First-principles data

| compound | symmetry | case | functional | remark | result |
|---|---|---|---|---|---|
| rhombohedral Ti2Si5C7 | R3m | - | BLYP | doubtful: it includes the strain energy of another functional's geometry | formation energy per atom -0.23 eV/atom |
| YScN2 | Pmmm | neutral Sc vacancy (site 2 of 2), 24-atom cell, from the pure elements | MACE-MPA-0+D3(BJ) (machine-learned potential) | - | formation enthalpy 9.42 eV |
| tetragonal PdAu4 | I4/m | - | EAM (force field) | - | mean atomic volume 16.5 Å³ per atom |
| orthorhombic Mg2CdS2Se (100) | Cmc21 | film thickness 6.2 Å | DFT (LDA) | - | conduction band minimum below the vacuum level 3.63 eV |
| tetragonal Cs2Ga3 (101) | I4/mmm | film thickness 11.6 Å | DFT-r2SCAN | - | surface formation energy 0.15 J/m² |
| Y2Ge2O7 | C2/m | - | mBEEF | - | formation energy per atom -2.94 eV/atom |
| tetragonal LaHf2Ir2 | I4/mmm | neutral lanthanum self-interstitial (La_{i}), 25-atom supercell | DFT-r2SCAN | - | electronic density of states near the Fermi level (within about 0.4 eV) 0.659 states/eV per atom |
| tetragonal SnHg3S4 (100) | I-42m | film thickness 15.0 Å | DFT-HSE06 | doubtful: it includes the strain energy of another functional's geometry | surface formation energy 0.21 J/m² |
| monoclinic ordered HfTaS1.5Se2.5 | Pm | nanosheet, number of layers: 1 | rev-vdW-DF2 | - | formation energy per atom -1.11 eV/atom |
| Sc2CoGa | - | thin (110)-oriented layer, approximately 9 Å thick | DFT-r2SCAN | not the ground state; doubtful | workfunction 3.66 eV |
| orthorhombic BeSiN2 | - | sulfur-for-nitrogen substitution (S_{N}) (site 2 of 2), substitution level 1/32 | DFT-r2SCAN | doubtful: the cell isn't fully relaxed | net magnetic moment of the simulation cell (spin only) 1 Bohr magnetons; highest spin magnetic moment among all atomic sites 0.101 Bohr magnetons |
| Ti15In6BiAs2 | Fmmm | - | DFT-r2SCAN | - | formation energy per atom -0.33 eV/atom |
| cubic Cu4ZnSn | F-43m | cadmium-for-tin substitution (Cd_{Sn}), substitution level 1/4 | SevenNet-l3i5 (machine-learned potential) | - | ΔE_sub -0.07 eV |
| α-Ga2O3 | R-3c | platinum-for-gallium substitution (Pt_{Ga}), substitution level 1/16 | r2SCAN+rVV10 | - | net magnetic moment of the simulation cell (spin only) 1 Bohr magnetons; highest spin magnetic moment among all atomic sites 0.611 Bohr magnetons |
| monoclinic La3GaC | C2/m | - | SevenNet-0 (machine-learned potential) | doubtful: it relaxed to a cell whose proportions differ from the given one's by over 8% | Hill-averaged shear modulus GH 12.58 GPa; VRH-averaged elastic modulus E 34.65 GPa; Poisson's ratio νH in the Hill approximation 0.377; polycrystalline P-wave velocity 3.260 km s⁻¹; transverse elastic wave velocity in the polycrystal 1.449 km s⁻¹; Debye temperature from elastic wave velocities 161.0 K |
| tetragonal ordered CaSnAs0.5P0.5 (110) | P4mm | film thickness 11.8 Å | BEEF-vdW | - | workfunction 4.04 eV |
| cubic HfRuSb | F-43m | neutral hafnium on the antimony site (Hf_{Sb}), 24-atom supercell | DFT-r2SCAN | - | electronic density of states near the Fermi level (within about 0.4 eV) 0.799 states/eV per atom |
| YScAuAg | P4mm | (110) surface, 4.9 Å film | DFT-HSE06 | - | computed band-gap energy 0.00 eV |
| tetragonal TiNb4Ge3 (101) | I4/mcm | film thickness 9.0 Å | DFT-PBEsol | - | computed band-gap energy 0.00 eV |
| Y3ScO6 | R-3 | Al substituting for Sc (site 1 of 2), 1 in 4 | DFT-HSE06 | - | computed largest energy gap near the Fermi level 6.195 eV; computed highest occupied to lowest unoccupied eigenvalue gap 6.195 eV |
| monoclinic CdHg2S3 (010) | Cc | film thickness 6.2 Å | HISS+SOC | - | computed band-gap energy 2.32 eV |
| trigonal SbTe | P-3m1 | chromium-for-antimony substitution (Cr_{Sb}) (site 3 of 3), substitution level 1/18 | DFT-r2SCAN | doubtful: the moment doesn't fit the electron count, so bands are partly filled on this k-mesh | net magnetic moment of the simulation cell (spin only) 3.222 Bohr magnetons; highest spin magnetic moment among all atomic sites 3.693 Bohr magnetons |
| tetragonal PdAuAgIn | I-4m2 | - | SevenNet-l3i5 (machine-learned potential) | - | mean atomic volume 18.0 Å³ per atom |
| La3Pd | Cmcm | (110) surface, 3.7 Å film | DFT-PBEsol | - | workfunction 2.75 eV |